We ran r2SCAN on In2GaP3 [#119] and found that its atomic volume is 23.8 Å3/atom.
When HgCdSSe [P63mc] is calculated with BEEF-vdW, the atomic volume is 29.2 Å3/atom.
When Zr3TaC2N2 [#166] (-3% biaxial strain parallel to (0001)) is calculated with r2SCAN (remark: without LO-TO splitting), the maximum zone-center phonon frequency (no LO-TO splitting) is 665 cm-1.
When NbPd2Pt [I4/mmm] is calculated with PBEsol, the atomic volume is 15.1 Å3/atom.
When InVO4 [#88] is calculated with r2SCAN, the ΔE_f is -2.23 eV/atom.
When Ti4AuSiN2 [#187] is calculated with mBEEF, the atomic volume is 12.6 Å3/atom.
We ran MACE-MPA-0 (machine-learned potential) on YNiHgGe2 [I-4m2] (+2.25% biaxial strain in the (001) plane) (remark: without LO-TO splitting) and found that its maximum zone-center phonon frequency (no LO-TO splitting) is 235 cm-1.
When Cs4AuAgAs2 [#12] is calculated with GW (G0W0@r2SCAN), the calculated energy gap is 1.74 eV.
When Ga5AlP4As2 [#156] is calculated with PBEsol, the atomic volume is 21.2 Å3/atom.
We ran r2SCAN on W2Co [#65] (remark: without LO-TO splitting) and found that its maximum zone-center phonon frequency (no LO-TO splitting) is 240 cm-1.
We ran r2SCAN on Mg2CdZnSeS3 [#8] and found that its average nearest-neighbor distance around Se (CN = 4) is 2.547 Å and its average nearest-neighbor distance around S (CN = 4) is 2.456 Å.
When LaHBr2 [R3m] is calculated with r2SCAN+D3(BJ), the calculated lowest direct band-gap energy E_dir is 4.207 eV.
When K2ZrH6 [#189] is calculated with LDA, the hole effective mass (harmonic mean over directions) is 2.716 m₀.
We ran r2SCAN+D3(BJ) on SrCu2GeSi [I4mm] (remark: doubtful: it includes the strain energy of another functional's geometry) and found that its ΔE_f is -0.40 eV/atom.
We ran PET-OMat-S (machine-learned potential) on Y2PtAg [P4/mmm] and found that its C44 is 34.87 GPa, its Hill-averaged Poisson ratio is 0.332, its longitudinal sound velocity v_l (polycrystalline) is 3.724 km/s, its transverse sound velocity v_t of the polycrystalline aggregate is 1.869 km/s and its Debye temperature from elastic wave velocities is 220.2 K.
We ran PBEsol on GaB3P3Sb [#8] and found that its atomic volume is 15.0 Å3/atom.
We ran r2SCAN on Au2HgGeS2Te2 [#5] and found that its hole effective mass (harmonic mean over directions) is 0.525 m₀, its G_VRH is 5.90 GPa, its aggregate Young's modulus Y (VRH) is 16.04 GPa, its Hill-averaged Poisson ratio is 0.358 and its longitudinal sound velocity v_l (polycrystalline) is 1.944 km/s.
When Nb3Mo2Pd [#123] is calculated with PET-MAD-S 1.6 (machine-learned potential), the G_VRH is 71.29 GPa, the aggregate Young's modulus Y (VRH) is 188.3 GPa, the C11 is 307.1 GPa, the C12 is 121.2 GPa, the C13 is 109.8 GPa and the C33 is 284.9 GPa.
We ran HSE06 on SrBi2HfO6 [#146] (at 6 GPa) and found that its calculated energy gap is 4.19 eV.
We ran r2SCAN on B2NP [#122] (-1.2% biaxial strain parallel to (001)) and found that its strain energy per atom is 4.686 meV per atom and its average of the two in-plane principal stresses (tension taken as positive) is -7.103 GPa.
When La2NiCu [#38] is calculated with MACE-MPA-0 (machine-learned potential), the frequency of the lowest Γ-point optical mode (negative values denote imaginary frequencies) is 66.90 cm-1.
We ran MACE-MPA-0 (machine-learned potential) on Mg2NiO3 [#71] (under uniaxial strain of -1.5% in the [100] direction) and found that its largest normal-mode wavenumber at the simulation cell's Brillouin-zone center is 522.0 cm-1, its strain energy per atom is 1.878 meV per atom and its longitudinal stress in uniaxial tension (+) or compression (−) is -4.178 GPa.
When NaY2AgSe4 [#10] (at 1 GPa) is calculated with HSE06, the calculated lowest direct band-gap energy E_dir is 2.867 eV.
When Ti2W2Ru [#139] is calculated with PET-OMat-S (machine-learned potential), the G_VRH is 89.39 GPa, the aggregate Young's modulus Y (VRH) is 235.1 GPa, the C11 is 353.6 GPa, the C12 is 139.3 GPa, the C13 is 139.2 GPa and the C33 is 361.0 GPa.